First-principles data

r2SCAN+rVV10 predicts that a polar o-phase (Pca21) ZrO2 (101) film with 8 layers of metal ions and vacuum on both sides (bulk P ∥ c, 1×2 cell, 1 × [F⁻(ads) on the +P face, substitutional F_O on the −P face] per 74 Å² cell) (remark: the same calculation in HSE06 missed its lab check; the k-mesh can miss a band edge) has an ionisation energy I from bulk E_v at the surface with positive bound charge of 7.39 eV and an ionization energy from the bulk VBM at the negative polar surface of 7.51 eV.
one-shot HSE06 on r2SCAN+rVV10 orbitals and geometries predicts that a freestanding (100)-oriented antipolar Pbca Hf0.5Zr0.5O2 thin film with a thickness of 12 cation layers (pristine surface, alternating planes of hafnium and zirconium, indexed using lattice parameters 10.0, 5.2 and 5.1 Å) (remark: this method missed its lab check; the k-mesh can miss a band edge) has an E_vac − E_VBM(bulk) averaged over both surfaces of 8.55 eV.
r2SCAN+rVV10 gives a free-standing (011) slab of monoclinic (P21/c) HfO2 with 8 cation layers (exchange of one O for 2 Cl on both faces, 1 per face per 37 Å² cell) (remark: not checked against measurements; the k-mesh can miss a band edge) a mean ionization potential (IP) of the top and bottom surfaces of 8.60 eV, a depth of the conduction band minimum below the vacuum level, averaged over both faces of 4.08 eV and a calculated band-gap energy (counting any surface states) of 4.5 eV.